Computed values

crystal & case & functional & remark & thermochemical onset at 0 K [eV] \\
\hline
gas-phase dissociative ionization e⁻ + HfCpH3 → HfCpH2⁺ + H + 2 e⁻ & - & PBE0-D3(BJ)//ωB97X-D3(BJ) & not checked against measurements & 9.52 \\
gas-phase ion-pair dissociation e⁻ + WH$_{2}$F → WHF⁺ + H⁻ + e⁻ & - & r2SCAN-D4//ωB97X-D3(BJ) & not checked against measurements & 10.67 \\
the gas-phase dissociative electron attachment e⁻ + CH3CF3 → CF3 + CH3⁻ & parent molecule: 1,1,1-trifluoroethane & r2SCAN-D4//ωB97X-D3(BJ) & not checked against measurements & 4.14 \\
the gas-phase dissociative ionization e⁻ + SnF4 → SnF3⁺ + F + 2 e⁻ & - & B2GP-PLYP-D3(BJ)//ωB97X-D3(BJ) & not checked against measurements & 14.66 \\
gas-phase dissociative electron attachment e⁻ + SiMe3(OCH2CF3) → SiMe3⁻ + OCH2CF3 & - & PBE0-D3(BJ)//ωB97X-D3(BJ) & not checked against measurements & 4.13 \\
gas-phase DEA pathway from Ta(SiH$_{3}$)Cl$_{4}$ to the fragment anion SiH$_{3}$⁻ and its neutral counterpart TaCl$_{4}$ & - & PBE0-D3(BJ)//ωB97X-D3(BJ) & not checked against measurements & 0.58 \\
gas-phase dissociative electron attachment e⁻ + SiH(OMe)2 → Si(OMe)2 + H⁻ & - & B2GP-PLYP-D3(BJ)//ωB97X-D3(BJ) & not checked against measurements & 1.19 \\
electron-impact ion-pair formation of Te⁺ and H⁻ from gas-phase TeH & - & B2GP-PLYP-D3(BJ)//ωB97X-D3(BJ) & not checked against measurements & 11.02 \\
reaction SiFCl$_{3}$(g) + e⁻ → SiCl$_{3}$(g) + F⁻(g) & - & CCSD(T)//ωB97X-D3(BJ) & not checked against measurements & 3.33 \\
gas-phase ion-pair formation e⁻ + MoPhCl5 → MoPhCl4⁺ (rearranged) + Cl⁻ + e⁻ & - & ωB97M-V//ωB97X-D3(BJ) & not checked against measurements; far from the other functionals & 4.93 \\
gas-phase dissociative ionization e⁻ + V(NMe2)4 → V(NMe2)3 + NMe2⁺ + 2 e⁻ & - & ωB97M-V//ωB97X-D3(BJ) & not checked against measurements; a ground state's spin is unsure; the ion is taken intact, though it has a lower isomer & 11.71 \\
gas-phase dissociative electron attachment e⁻ + AlCl2(NHMe) → AlCl2 + NHMe⁻ & - & r2SCAN-D4//ωB97X-D3(BJ) & not checked against measurements & 3.72 \\
the gas-phase dissociative electron attachment e⁻ + GeMe3(CH2Ph) → GeMe3⁻ + CH2Ph & - & r2SCAN-D4//ωB97X-D3(BJ) & not checked against measurements & 1.55 \\
gas-phase dissociative ionization e⁻ + HfCl2(NEtMe) → HfCl2 + NEtMe⁺ (rearranged) + 2 e⁻ & - & B2GP-PLYP-D3(BJ)//ωB97X-D3(BJ) & not checked against measurements; spin-contaminated & 9.36 \\
gas-phase ion-pair formation e⁻ + ZnCl2(py) → ZnCl(py)⁺ + Cl⁻ + e⁻ & py: pyridine & r2SCAN-D4//ωB97X-D3(BJ) & not checked against measurements & 6.81 \\
gas-phase ion-pair formation e⁻ + Ga(allyl)3 → Ga(allyl)2⁺ + allyl⁻ + e⁻ & - & B2GP-PLYP-D3(BJ)//ωB97X-D3(BJ) & not checked against measurements & 7.93 \\
gas-phase electron-impact dissociative ionization MnOF$_{2}$ + e⁻ → F⁺ + MnOF + 2e⁻ & - & r2SCAN-D4//ωB97X-D3(BJ) & not checked against measurements; the double hybrid and the other functionals disagree & 22.31 \\
the gas-phase dissociative ionization e⁻ + ClNO2 → ClNO⁺ (as loosely held pieces) + O + 2 e⁻ & - & B2GP-PLYP-D3(BJ)//ωB97X-D3(BJ) & not checked against measurements & 13.43 \\
the gas-phase dissociative ionization e⁻ + SnF3Cl → SnF2Cl + F⁺ + 2 e⁻ & - & PBE0-D3(BJ)//ωB97X-D3(BJ) & not checked against measurements & 21.83 \\
the gas-phase dissociative ionization e⁻ + SiMe3(NC4H8) → SiMe2(NC4H8)⁺ + CH3 + 2 e⁻ & ligand: pyrrolidino & B2GP-PLYP-D3(BJ)//ωB97X-D3(BJ) & not checked against measurements & 9.00 \\
reaction MoFCl$_{4}$(g) + e⁻ → MoFCl$_{3}$(g) + Cl⁻(g) & - & ωB97M-V//ωB97X-D3(BJ) & not checked against measurements & -1.66 \\
reaction CHF$_{2}$CF$_{2}$CH$_{2}$F(g) + e⁻ → CHF$_{2}$CFCH$_{2}$F(g) + F⁻(g) & parent molecule: 1,1,2,2,3-pentafluoropropane & ωB97M-V//ωB97X-D3(BJ) & not checked against measurements & 1.71 \\
reaction TiHF(g) + e⁻ → TiH(g) + F⁻(g) & - & ωB97M-V//ωB97X-D3(BJ) & not checked against measurements & 2.99 \\
gas-phase ion-pair formation e⁻ + Ru(allyl)2 → Ru(allyl)⁺ + allyl⁻ + e⁻ & - & r2SCAN-D4//ωB97X-D3(BJ) & not checked against measurements; a ground state's spin is unsure & 9.33 \\